Simulation summary

| Formula | System | Theory | Remark | SAM formation energy per molecule vs the unfunctionalized surface and gas-phase precursor (negative if exothermic) [eV] | Substrate workfunction (WF) before SAM deposition [eV] |
|---|---|---|---|---|---|
| pristine Ru(0001) | ordered monolayer of the thiol C6H6S (R-SH → RS* + ½ H2, R = phenyl), coverage 4.54 molecules nm⁻², 2 per surface cell | BEEF-vdW on rev-vdW-DF2 geometries | not checked against measurements | -1.91 | 5.23 |